Computed values

An In atom (bonded to 6 O; 3.78 Å from the defect) at interstitial H (charge -1; as H on metal; nearest metals In at 1.8 Å, Ga at 1.9 Å, Ga at 2.5 Å, Ga at 2.8 Å and In at 3.8 Å) in amorphous InGaZnO4 (cooled at 3 K/ps) was studied in r2SCAN (remark: not checked against measurements; a learned potential made the glass; usually not the lowest form at this charge; includes a lasting rearrangement of the glass; without the cell's charged background, about 0.2 eV higher per unit of positive charge; with the core hole its sign may differ), where its initial-state In 1s binding-energy shift (relative to its element's mean in the defect-free film) equals -0.52 eV and its initial-state In 1s binding-energy shift (relative to the same atom without the defect) equals -0.13 eV.